Simulation summary

tetragonal Na2InAgH4O4 (space group I-42m, No. 121) was studied in DFT (PBE), where its effective mass of electrons equals 0.60 m_e.

Within r²SCAN+rVV10, monoclinic Pb2SeSO6 (space group Pm, No. 6) is found to have an effective mass of electrons of 0.58 m_e.

A sheet of rhombohedral molybdenum(IV) sulfide (1 layer) was studied in DFT (PBEsol), where its effective mass of electrons equals 0.47 m_e.

orthorhombic InSc4GaN6 (space group Cmmm, No. 65) was studied in DFT (r2SCAN) (remark: doubtful), where its effective mass of electrons equals 0.32 m_e.

A sheet of 2H-lead diiodide (space group P-3m1, No. 164) (3 layers) was studied in PBE+D3(BJ), where its effective mass of electrons equals 0.25 m_e.

Mg2HfTiO6 (space group P4/mmm) was studied in RPBE, where its effective mass of electrons equals 0.28 m_e.

monoclinic Sc2TiSiO7 (space group Cm, No. 8) was studied in DFT (PBE) (remark: doubtful), where its effective mass of electrons equals 3.19 m_e.

A sheet of monoclinic BiSbTe3 (space group C2/m, No. 12) (2 layers) was studied in PBE+D3, where its effective mass of electrons equals 0.09 m_e.

A sheet of 2H-SnS2 (space group P-3m1) (1 layer) was studied in DFT-LDA, where its effective mass of electrons equals 0.36 m_e.

triclinic Al3In2BN6 (space group P1, No. 1) was studied in DFT (PBEsol), where its effective mass of electrons equals 0.29 m_e.

HfPtS4 (space group P2/m) was studied in LDA (VWN) (remark: doubtful: the cell's symmetry or starting geometry may have kept it from a lower structure), where its effective mass of electrons equals 0.45 m_e.

monoclinic Bi4Sb2Te9 (space group C2/m, No. 12) was studied in r²SCAN+rVV10, where its effective mass of electrons equals 0.12 m_e.

Within DFT (r2SCAN), rhombohedral BaSrZr2O6 (space group R3m, No. 160) is found to have an effective mass of electrons of 0.53 m_e.

A sheet of monoclinic HfPtS2Se2 (space group Pm, No. 6) (1 layer) was studied in r²SCAN+D3(BJ), where its effective mass of electrons equals 0.40 m_e.

Within DFT (PBEsol), tetragonal Y2ScAlN4 (space group I4/mmm, No. 139) (remark: doubtful) is found to have an effective mass of electrons of 0.22 m_e.

Within DFT (PBEsol), HfZrSn2O8 (space group P-1) is found to have an effective mass of electrons of 0.40 m_e.

A sheet of Sn2S3Se (space group C2/m) (2 layers) was studied in PBE+D3(BJ) (remark: doubtful), where its effective mass of electrons equals 0.37 m_e.

trigonal Ga12Te9Se2S (space group P31m, No. 157) was studied in PBE+D3(BJ) (remark: doubtful), where its effective mass of electrons equals 0.12 m_e.

Within r²SCAN+D3(BJ), monoclinic Sn2SSe3 (space group P2_1/m, No. 11) is found to have an effective mass of electrons of 0.35 m_e.

Within DFT (PBEsol), orthorhombic Li4C2PN3 (space group Amm2, No. 38) is found to have an effective mass of electrons of 0.71 m_e.

trigonal In9Al2GaSe12 (space group P31m, No. 157) was studied in rev-vdW-DF2, where its effective mass of electrons equals 0.09 m_e.

Within DFT-LDA, Mg4OF6 (space group P42/nmc) is found to have an effective mass of electrons of 0.46 m_e.

Within RPBE, tetragonal YScAl2N4 (space group I-4m2, No. 119) (remark: doubtful) is found to have an effective mass of electrons of 0.38 m_e.

orthorhombic Cs2Ag2I3Cl3 (space group Fmm2, No. 42) was studied in DFT (PBE) (remark: doubtful: the gap is so narrow that the bands may be inverted), where its effective mass of electrons equals 0.26 m_e.